Calculations on Hf₃Mo₃CN₅ (P3m1, #156) with PBEsol yield a N(E) within ~0.4 eV of E_F of 0.495 states/eV per atom.

Calculations on Pt₃IrSi₄ (Cm, #8) (-0.5% axial strain in the [001] direction) with PBEsol yield a N(E) within ~0.4 eV of E_F of 0.220 states/eV per atom, an E_strained − E_unstrained of 0.263 meV/atom and a σ (uniaxial, tension positive) of -1.142 GPa.

With PBEsol, we obtain for Mo₂CuNiAl₈ (P4/mmm, #123) (under biaxial strain of -2.4% in the (100) plane) a N(E) within ~0.4 eV of E_F of 0.207 states/eV per atom, an E_strained − E_unstrained of 13.51 meV/atom and a mean in-plane stress (negative in compression) of -5.275 GPa.

With r²SCAN+D3(BJ), we obtain for TaNbSeSTe₂ (P3m1, #156) (pressurized to 2 GPa) a N(E) within ~0.4 eV of E_F of 0.699 states/eV per atom.

With PBEsol, we obtain for Sr₄MoFe₃O₁₂ (P4/mmm, #123) (-3% axial strain in the [100] direction) a N(E) within ~0.4 eV of E_F of 0.315 states/eV per atom, a spin polarization P close to the Fermi level of -34.66 %, a largest local spin magnetic moment μ_spin of 3.035 Bohr magnetons and a σ (uniaxial, tension positive) of -6.050 GPa.

With PBE, we obtain for Ti₃Pd₄NiSi₈ (Pm, #6) (-1.5% axial strain in the [100] direction) a N(E) within ~0.4 eV of E_F of 0.434 states/eV per atom, an E_strained − E_unstrained of 1.552 meV/atom and a σ (uniaxial, tension positive) of -2.227 GPa.

With PBE+D3(BJ), we obtain for W₄Se₃Te₅ (Pm, #6) (under biaxial strain of +0.5% in the (001) plane) a N(E) within ~0.4 eV of E_F of 0.272 states/eV per atom, an E_strained − E_unstrained of 0.627 meV/atom and a mean in-plane stress (negative in compression) of 0.964 GPa.

Calculations on ZrMoSe₂Te₂ (Pm, #6) with PBE yield a N(E) within ~0.4 eV of E_F of 0.642 states/eV per atom.

Calculations on Cd₃Sn₂MgO₆ (P4mm, #99) (pressurized to 6 GPa) with LDA yield a N(E) within ~0.4 eV of E_F of 0.075 states/eV per atom.

With PBE+D3, we obtain for SbGaNAs (Pm, #6) a N(E) within ~0.4 eV of E_F of 0.213 states/eV per atom.

With r2SCAN, we obtain for Nb3VC3Si (P3m1) a N(E) within ~0.4 eV of E_F of 0.472 states/eV per atom.

With PBE, we obtain for Hf5ZrN6 (P-6m2) a N(E) within ~0.4 eV of E_F of 0.248 states/eV per atom.

Calculations on Fe5CoNi2B8 (Pm) with WC yield a N(E) within ~0.4 eV of E_F of 0.621 states/eV per atom, a spin polarization P close to the Fermi level of -48.29 % and a largest local spin magnetic moment μ_spin of 0.990 Bohr magnetons.

Calculations on YBCO (YBa2Cu3O7) (+1% biaxial strain in the (001) plane) with revPBE yield a N(E) within ~0.4 eV of E_F of 0.341 states/eV per atom.

Calculations on SnSi₂ (P3m1, #156) with revPBE (remark: doubtful) yield a N(E) within ~0.4 eV of E_F of 0.136 states/eV per atom.

Calculations on MnFe₂Ni₃ (C2/m, #12) (biaxially strained by -1.5% in the (100) plane, cell otherwise fixed) with BLYP yield a N(E) within ~0.4 eV of E_F of 1.010 states/eV per atom, a spin polarization P close to the Fermi level of 9.68 % and a largest local spin magnetic moment μ_spin of 2.495 Bohr magnetons.